Simulation summary

crystal, symmetry, theory, bulk modulus K [GPa]
yttrium nickel arsenide YNiAs, #194, DFT-PBEsol, 120
GePbSi3C4Sn, P1, DFT-PBEsol, 141